Calculated properties

Y₃Pd₂Si₃ [Cmcm] by r2SCAN => density of states at the Fermi level 0.30 per eV per atom
Ba₃Sb₂F [Cmcm] by r²SCAN+rVV10 => density of states at the Fermi level 0.27 per eV per atom
YFe4Sb2 [P42/mnm] by r2SCAN => density of states at the Fermi level 0.55 per eV per atom
BaCaZn₁₇ [R3m] by r2SCAN => density of states at the Fermi level 0.33 per eV per atom
NiCu15 [P-6m2] by r2SCAN => density of states at the Fermi level 0.37 per eV per atom
Y₂CuZn [Fm-3m] by r2SCAN => density of states at the Fermi level 0.72 per eV per atom
Ca₄AuBi₂ [R-3m] by r²SCAN+rVV10 => density of states at the Fermi level 0.50 per eV per atom
Y6CoPd2 [P21/c] by r2SCAN => density of states at the Fermi level 0.88 per eV per atom
MgCrIr₄Ga₂ [P4/mmm] by r2SCAN => density of states at the Fermi level 0.21 per eV per atom
ordered SrMg₀.₅Zn₁.₅Pd₂ [P-4m2] by r2SCAN => density of states at the Fermi level 0.34 per eV per atom
AgAu₆Zn₂ [P-62m] by r2SCAN => density of states at the Fermi level 0.25 per eV per atom
Pd₅ZnAl₆ [P2/m] by r2SCAN => density of states at the Fermi level 0.25 per eV per atom
Ni [R-3m] by r2SCAN => density of states at the Fermi level 0.88 per eV per atom
Tb6Al3Si [I4/mcm] by r2SCAN => density of states at the Fermi level 0.52 per eV per atom
Ag₂PtIn [P4/mmm] by r2SCAN => density of states at the Fermi level 0.34 per eV per atom
Ti₁₂Zn₃Sn [Pmmm] by r2SCAN => density of states at the Fermi level 0.61 per eV per atom